Crystal  Symmetry  Case  Method  Remark  Result
clausthalite (lead selenide)  -  interstitial C (C_i)  DD-RSH-CAM  a lower state may be missing; spin-orbit coupling matters here, and is left out; a charge may not be stable; this method missed its lab check  transition level above valence band (0/-2) 0.42 eV; transition level below conduction band (0/-2) 0.11 eV
surface reaction SiCl3CH3_ads → CH3_ads + SiCl3_ads at the Si/Ti-terminated (0001) surface of Ti5Si3  -  -  harmonic transition-state theory on rev-vdW-DF2  this method missed its lab check on barriers; the program warned about an electronic state; only an estimate, as no saddle converged  log10 of the forward rate constant in s⁻¹ (200 °C) 11.6; log10 of the forward rate constant in s⁻¹ (300 °C) 11.9; log10 of the forward rate constant in s⁻¹ (400 °C) 12.1; log10 of the backward rate constant in s⁻¹ (300 °C, per site at unit coverages) -9.2; log10 of the reaction probability per collision from the gas (300 °C) 0.0
Hf  P63/mmc  dissolved Mg  PBEsol on r2SCAN geometries  the same calculation in r2SCAN missed its lab check on differences between solutes  equilibrium activation energy of diffusion by vacancies, from its most stable site 3.22 eV
Ir(MeCp)(cod) adsorbed on Ir(211) precovered with 7.7 NH per nm²  -  1.82 nm² cell, cod: 1,5-cyclooctadiene  r2SCAN+rVV10//rev-vdW-DF2  the same calculation in rev-vdW-DF2 missed its lab check on clean surfaces; an adsorbate's ring lies on the surface, and has nearly left its metal; it binds differently on the clean surface  change in adsorption energy from the clean surface (positive if weaker) 3.80 eV
amorphous In-Zn mixed oxide with a molar In-to-Zn ratio of 5:1  -  O atom (bonded to 3 In; 3.34 Å from the defect) at an O vacancy holding two H (charge 0; as two H on metals; the missing O was bonded to 3 In; nearest metals In at 1.8 Å, In at 2.3 Å, In at 2.4 Å, In at 3.1 Å and In at 3.3 Å)  LAK on r2SCAN geometries  such values missed their lab check; a learned potential made the glass  quadrupole coupling C_Q of ¹⁷O 4.41 MHz
tungsten disilicide (WSi2)  I4/mmm  hydrogen trapped by the tungsten vacancy, H coordinated by 1 Si  DFT (r2SCAN)  -  vibrational energy ħω of H in the fixed host (lowest of three modes) 61 meV; vibrational energy ħω of H in the fixed host (middle of three modes) 61 meV; vibrational energy ħω of H in the fixed host (highest of three modes) 238 meV
alpha-tungsten monoboride  -  J ∥ [010] on (100), single crystal, Fuchs-Sondheimer-type diffuse surfaces with p = 0  r2SCAN + a Boltzmann size-effect model  not checked against measurements; its bulk resistivity comes from a calculation that missed its lab check  square-wire resistivity at 295 K (5 nm wide) 31.6 μΩ cm; square-wire resistivity at 295 K (10 nm wide) 22.3 μΩ cm; square-wire resistivity at 295 K (20 nm wide) 17.5 μΩ cm
amorphous Ga-Zn mixed oxide with a molar Ga-to-Zn ratio of 1:2  -  O atom (bonded to 1 Ga and 3 Zn; 3.95 Å from the defect) at interstitial H (charge +1; as a hydroxyl; nearest metals Zn at 2.3 Å, Zn at 2.4 Å, Ga at 2.6 Å, Zn at 2.7 Å and Zn at 3.1 Å)  LAK on r2SCAN geometries  such values missed their lab check; a learned potential made the glass; includes a lasting rearrangement of the glass; the sign means little, as η is near 1  quadrupole coupling C_Q of ¹⁷O 2.29 MHz